First-principles data

DFT-PBEsol predicts that ZrW2 in P63/mmc (at the lattice parameters of TiW2) has a density of states within about 0.4 eV of the Fermi energy of 0.564 states/eV per atom, a Voigt–Reuss–Hill shear modulus of 96.71 GPa, a Young's modulus (Voigt–Reuss–Hill average) of 261.5 GPa, a second-order elastic constant C11 of 449.8 GPa, a second-order elastic constant C12 of 223.5 GPa and a second-order elastic constant C13 of 217.8 GPa.
DFT (r2SCAN) predicts that Pb3STe2 in P-3m1 has an average volume per atom of 31.9 A^3/atom.
r2SCAN+D3(BJ) gives Pt3TiTeSe7 in Cm ((001) in-plane biaxial strain of -0.8%) a largest Te–ligand distance in the first coordination shell of 2.883 Å and an ε⊥ (normal to the (001) plane) of 0.474 %.
TM predicts that ZrMoSi in I4/mmm has a density of states within about 0.2 eV of the Fermi energy of 0.529 states/eV per atom.
HSE06+D3 gives COTe in R3m a calculated energy gap of 3.98 eV.
DFT (r2SCAN) gives HfZrNi2Au in Cmmm a largest Hf–ligand distance in the first coordination shell of 2.657 Å.
MS0 gives CoCuO4 in I41md (at 16 GPa) a density of states within about 0.4 eV of the Fermi energy of 0.416 states/eV per atom, a spin polarization ratio near the Fermi energy of -35.64 % and a maximum site-projected spin moment of 0.676 μ_B.
SevenNet-0+D3(BJ) (machine-learned potential) predicts that TiP2O6F2 in P-3 has a bulk modulus B of 25 GPa.
DFT-PBEsol predicts that U3O8 in Cmmm ((010) in-plane biaxial strain of +0.75%) has a net magnetization of 0.18 μB/atom.
hybrid DFT (HSE06) predicts that Rh2Ni4In7Sn in Pm has a formation energy of -0.16 eV atom⁻¹.
hybrid DFT (HSE06) gives K3BiAs6Se12 in P-3 (+1% uniaxial strain along [1-100]) a calculated smallest valence-to-conduction band gap at the same k-point of 2.127 eV.
DFT-PBEsol gives EuMgAl3 in I-4m2 a bulk modulus B of 56 GPa.